Computed values

compound & system & method & remark & result \\
\hline
bond-breaking step SiH(CH$_{3}$)$_{3}$* → Si(CH$_{3}$)$_{3}$* + H* on silicon-precovered ruthenium (0001), 11.8 Si nm⁻² & 1.02 nm² cell & harmonic transition-state theory on RPBE//rev-vdW-DF2 & the surface itself rearranges; the layer rearranges into a lower form than its reference; counts from the reactant's rearranged layer; may be too fast, as any rise to the separated fragments isn't counted; the reactant is unbound in this method, so this means little & log10 of the forward rate constant in s⁻¹ (200 °C) 8.4; log10 of the forward rate constant in s⁻¹ (300 °C) 8.9; log10 of the forward rate constant in s⁻¹ (400 °C) 9.4 \\
gas-phase reaction Y(SiH3)3 → Y(SiH3)2 + SiH3 & - & ωB97M(2)//PBE0-D3(BJ) & not checked against measurements & bond dissociation enthalpy at 298 K 232.4 kJ/mol \\